Computed values

bare NiAl(110), surface Ni atom (bonded to 6 Al and 4 Ni, and to Si of the adsorbate; 0.1 Å below the adsorbate-free surface's top heavy atom; one of 2 alike) beside intact adsorbed SiF2, coverage 1.08 per nm² by r²SCAN on r²SCAN+rVV10 geometries → Ni Bader charge (ground state) -1.65 e, Bader charge of Ni with the core hole (hole charge included) -0.87 e